Ta2TiN3 [Cm] by GGA-PBEsol -> intrinsic resistivity at 300 K 25.9 micro-ohm cm
Y4Rh3Pd [P4/mmm] by GGA-PBEsol -> intrinsic resistivity at 300 K 9.7 micro-ohm cm